According to ωB97M-V//ωB97X-D3(BJ), the gas-phase dissociation SnH2Br2⁻ → SnHBr2⁻ + H (remark: not checked against measurements) has a dissociation energy at 0 K of 1.26 eV. At the ωB97M-V//ωB97X-D3(BJ) level, the gas-phase dissociation MoO(Me-amd)2⁺ → MoO(Me-amd) + Me-amd⁺ (rearranged) (Me-amd: N,N'-dimethylacetamidinato) (remark: not checked against measurements) shows a dissociation energy at 0 K of 7.12 eV. At the ωB97M-V//ωB97X-D3(BJ) level, the gas-phase dissociation RuMe(CO)⁺ → RuMe⁺ + CO (remark: not checked against measurements; a ground state's spin is unsure) shows a dissociation energy at 0 K of 1.95 eV. According to ωB97M-V//ωB97X-D3(BJ), the gas-phase dissociation GeCl3(dmae)⁻ (rearranged) → GeCl3 + dmae⁻ (dmae: 2-dimethylaminoethoxo) (remark: not checked against measurements) has a dissociation energy at 0 K of 3.57 eV. At the ωB97M-V//ωB97X-D3(BJ) level, the gas-phase dissociation Hhfac⁺ → CF3CCHC(O)CF3⁺ (rearranged) + OH (parent molecule: hexafluoroacetylacetone (enol)) (remark: not checked against measurements) shows a dissociation energy at 0 K of 3.40 eV. According to ωB97M-V//ωB97X-D3(BJ), the gas-phase dissociation RuCp(CO)2⁺ → Ru(CO)2⁺ + Cp (remark: not checked against measurements) has a dissociation energy at 0 K of 4.59 eV. At the ωB97M-V//ωB97X-D3(BJ) level, SiH neutral loss (Si₂H₃⁻ → SiH₂⁻, gas phase) (parent molecule: disilenyl radical) (remark: not checked against measurements) shows a dissociation energy at 0 K of 3.44 eV. According to ωB97M-V//ωB97X-D3(BJ), the gas-phase dissociation GeF(NH2)2⁺ → GeF(NH2) + NH2⁺ (remark: not checked against measurements) has a dissociation energy at 0 K of 5.32 eV. According to ωB97M-V//ωB97X-D3(BJ), the gas-phase dissociation TaF4(NHMe)⁺ → TaF3(NHMe)⁺ + F (remark: not checked against measurements) has a dissociation energy at 0 K of 3.47 eV. At the ωB97M-V//ωB97X-D3(BJ) level, the gas-phase dissociation GeCl3(NC4H8)⁻ → GeCl3 + NC4H8⁻ (ligand: pyrrolidino) (remark: not checked against measurements) shows a dissociation energy at 0 K of 3.95 eV. According to ωB97M-V//ωB97X-D3(BJ), formation of the Cl⁺ fragment ion from gaseous PtCl(CO)₂⁺ by neutral loss of Pt(CO)₂ (remark: not checked against measurements) has a dissociation energy at 0 K of 6.70 eV. At the ωB97M-V//ωB97X-D3(BJ) level, the gas-phase dissociation Cu(nacnac)(PH3)⁺ → Cu(PH3)⁺ + nacnac (nacnac: N,N'-dimethyl-2,4-pentanediiminato) (remark: not checked against measurements) shows a dissociation energy at 0 K of 3.60 eV.